Simulation summary

- VIr2Co (space group Pmmn): DFT (PBEsol) density of states within about 0.2 eV of the Fermi level 0.842 states/eV per atom
- SrAuGe2 (space group Cmcm), +2% biaxial strain in the (001) plane: r2SCAN meta-GGA density of states within about 0.2 eV of the Fermi level 0.324 states/eV per atom, energy relative to the unstrained cell 2.901 meV/atom, mean in-plane stress, positive in tension 1.288 GPa
- HfPd2In (space group P4/mmm), +1.5% uniaxial strain along [100], other dimensions held: r2SCAN meta-GGA density of states within about 0.2 eV of the Fermi level 0.466 states/eV per atom, mean Fermi velocity 4.339 10⁵ m/s, energy relative to the unstrained cell 2.255 meV/atom, uniaxial stress, positive in tension 2.609 GPa
- MoPd7 (space group P-6m2): MS-B86bl density of states within about 0.2 eV of the Fermi level 0.876 states/eV per atom
- Ge2S3Te, ultrathin sheet, +0.8% biaxial strain in its plane: WC density of states within about 0.2 eV of the Fermi level 0.239 states/eV per atom
- Pd4NiCuSn2 (space group Pmmm): DFT (PBEsol) density of states within about 0.2 eV of the Fermi level 0.389 states/eV per atom, shear modulus (Hill average) 60.49 GPa, Young's modulus (Hill average) 162.5 GPa, Poisson's ratio (Hill average) 0.344, longitudinal speed of sound in a polycrystal 4.805 km/s, transverse speed of sound in a polycrystal 2.346 km/s
- NiAu2In2 (space group P-3m1): r2SCAN meta-GGA density of states within about 0.2 eV of the Fermi level 0.504 states/eV per atom
- Cd2SeTe, ultrathin sheet: r2SCAN meta-GGA density of states within about 0.2 eV of the Fermi level 0.162 states/eV per atom
- HfVMo2N4 (space group P3m1), +1% biaxial strain in the (0001) plane: DFT (PBEsol) (remark: doubtful: the average over energy may be far from the value at the Fermi level itself, and can even change the other way) density of states within about 0.2 eV of the Fermi level 0.455 states/eV per atom
- Y2Ni2CGe2 (space group C2/m), at 16 GPa: vdW-DF2 density of states within about 0.2 eV of the Fermi level 0.676 states/eV per atom
- Zr2PdLi3Al2 (space group P3m1), on the lattice of Zr2PdCu3Al2: HSEsol density of states within about 0.2 eV of the Fermi level 0.480 states/eV per atom
- W2Ru5Pt (space group Amm2): OFR2 density of states within about 0.2 eV of the Fermi level 0.651 states/eV per atom
- TaNi6Si (space group P4/mmm): LAK density of states within about 0.2 eV of the Fermi level 0.468 states/eV per atom
- BaCuSO (space group Pmmm), +1.5% uniaxial strain along [001], other dimensions held: r2SCAN meta-GGA density of states within about 0.2 eV of the Fermi level 0.385 states/eV per atom, mean Fermi velocity 4.511 10⁵ m/s
- Ag5CoAl4 (space group P4/mmm): BEEF-vdW density of states within about 0.2 eV of the Fermi level 0.576 states/eV per atom, spin polarisation near the Fermi level -41.07 %, largest spin moment on one atom 1.477 μB
- ZnRhH6 (space group R-3): HSE06 hybrid DFT density of states within about 0.2 eV of the Fermi level 0.070 states/eV per atom
- TiIn7 (space group Fm-3m): r2SCAN+D3(BJ)-ATM density of states within about 0.2 eV of the Fermi level 0.652 states/eV per atom
- SrMg5Ge2O (space group Cm): DFT-LDA density of states within about 0.2 eV of the Fermi level 0.261 states/eV per atom
- TaRuPd4 (space group F-43m): PBEsol+SOC density of states within about 0.2 eV of the Fermi level 0.908 states/eV per atom, largest spin moment on one atom 0.735 μB, largest orbital moment on one atom, in size 0.033 μB
- NpSe2 (space group P4/nmm): DFT-LDA density of states within about 0.2 eV of the Fermi level 2.361 states/eV per atom, spin polarisation near the Fermi level 91.08 %, largest spin moment on one atom 3.510 μB
- Nb3Ta2W3 (space group Immm): optB86b-vdW density of states within about 0.2 eV of the Fermi level 0.831 states/eV per atom
- Pd3Au2Ga2 (space group C2/m): r2SCAN meta-GGA density of states within about 0.2 eV of the Fermi level 0.357 states/eV per atom
- Ta5V3 (space group P4/mmm): r2SCAN meta-GGA density of states within about 0.2 eV of the Fermi level 1.566 states/eV per atom
- U2Ir2In (space group P4/mbm): r2SCAN meta-GGA density of states within about 0.2 eV of the Fermi level 1.256 states/eV per atom, spin polarisation near the Fermi level 47.48 %, largest spin moment on one atom 1.801 μB
- BaSrPt2Pb6 (space group Amm2): WC density of states within about 0.2 eV of the Fermi level 0.431 states/eV per atom
- BiSbAs2 (space group R3m): rev-vdW-DF2 density of states within about 0.2 eV of the Fermi level 0.197 states/eV per atom, mean Fermi velocity 5.266 10⁵ m/s
- Nb3Fe2Cu (space group P4/mmm): MS-PBEl density of states within about 0.2 eV of the Fermi level 0.860 states/eV per atom, spin polarisation near the Fermi level 36.61 %, largest spin moment on one atom 1.470 μB
- Ti6IrS2 (space group P-62m): DFT-LDA density of states within about 0.2 eV of the Fermi level 0.651 states/eV per atom
- Mo2RhNi (space group Pmmn), +2.25% biaxial strain in the (001) plane: DFT (PBEsol) density of states within about 0.2 eV of the Fermi level 0.719 states/eV per atom, energy relative to the unstrained cell 20.34 meV/atom, mean in-plane stress, positive in tension 10.34 GPa
- Fe2Co5Ni (space group I4/mmm): DFT (PBEsol) density of states within about 0.2 eV of the Fermi level 1.028 states/eV per atom, spin polarisation near the Fermi level -55.92 %, largest spin moment on one atom 2.540 μB, magnetocrystalline anisotropy (positive for an easy axis) -0.008 meV/atom, magnetocrystalline anisotropy per volume (positive for an easy axis) -0.128 MJ/m³, orbital moment of the most magnetic element 0.047 μB
- PtAuNiGa (space group P4/nmm): DFT-LDA density of states within about 0.2 eV of the Fermi level 0.442 states/eV per atom
- Ag4Zn5Al (space group P4/mmm): LAK (remark: doubtful) density of states within about 0.2 eV of the Fermi level 0.250 states/eV per atom